otherwise Br-covered Si(001)-2×1, reaction SiH2Cl2(g) → SiHCl2* + H* (dissociative adsorption) at the two atoms of one dimer (bare Si and bare Si), 2.36 nm² cell by HSE06-D3(BJ)//r2SCAN+rVV10 (remark: not checked against measurements) => E_ads before reaction (negative = bound) -0.86 eV, product energy referenced to the separated reactants -2.37 eV
α-cristobalite SiO2(101) at a single-silanol coverage of 4.9 groups/nm², etch step (*NH)(*O)2SiF + HF(g) → (*NH)(*O)SiF2 + *OH (HF breaking the Si-O back bond; NH in place of one of the site's O neighbours), cell area 1.63 nm² by HSE06-D3(BJ)//r2SCAN+rVV10 with a CCSD(T) cluster correction (remark: not checked against measurements) => adsorption energy E_ads before reaction (negative = exothermic) -0.62 eV, relative energy of the product (separated reactants = 0) 0.44 eV